Computed values

CoPtPd<sub>2</sub>Si<sub>4</sub> (No. 6) / DFT (PBEsol) / density of states within about 0.2 eV of the Fermi energy 0.277 states/eV per atom